| Crystal | Symmetry | System | Functional | Remark | Result |
|---|---|---|---|---|---|
| AsGa₃NP | P3m1, no. 156 | - | DFT-PBEsol | - | density of states within about 0.2 eV of the Fermi level 0.094 states/eV per atom |
| Br₆Na₂Os | Fm-3m, no. 225 | - | DFT (LDA) | - | density of states within about 0.2 eV of the Fermi level 0.697 states/eV per atom; spin polarisation near the Fermi level -12.21 %; largest spin moment on one atom 0.693 μB |
| GeMo₂Si₅W | Cm, no. 8 | - | LAK | - | density of states within about 0.2 eV of the Fermi level 0.066 states/eV per atom |
| A15 Mo3Si | Pm-3n | +4.5% shear strain between [110] and [001] | DFT-PBEsol | doubtful | density of states within about 0.2 eV of the Fermi level 0.492 states/eV per atom |
| 1T-TiTe2 | P-3m1 | - | revPBE | - | density of states within about 0.2 eV of the Fermi level 0.468 states/eV per atom; mean Fermi velocity 4.594 10⁵ m/s |
| B₄Co₃FeY₂ | C222, no. 21 | - | vdW-DF | - | density of states within about 0.2 eV of the Fermi level 0.443 states/eV per atom |
| L12 AuCu₃ | Pm-3m, no. 221 | +0.8% biaxial strain in the (001) plane | DFT-PBEsol | - | density of states within about 0.2 eV of the Fermi level 0.285 states/eV per atom; energy relative to the unstrained cell 0.633 meV/atom; mean in-plane stress, positive in tension 1.015 GPa |
| PSbScTa | P-6m2, no. 187 | -2.4% uniaxial strain along [1-100] | DFT-PBE | - | density of states within about 0.2 eV of the Fermi level 0.391 states/eV per atom |
| VPt2Se4Te2 | C2/m | - | DFT-PBEsol | - | density of states within about 0.2 eV of the Fermi level 0.560 states/eV per atom; spin polarisation near the Fermi level 61.15 %; largest spin moment on one atom 1.481 μB |
| HfMoN2 | P-3m1 | +1.5% uniaxial strain along [1-100] | DFT-r2SCAN | - | density of states within about 0.2 eV of the Fermi level 0.326 states/eV per atom |
| Ir₇Pt | Cmmm, no. 65 | +1.2% biaxial strain in the (010) plane | rSCAN | - | density of states within about 0.2 eV of the Fermi level 1.021 states/eV per atom |
| BePbSSe | Pmm2, no. 25 | - | DFT-r2SCAN | doubtful | density of states within about 0.2 eV of the Fermi level 0.024 states/eV per atom |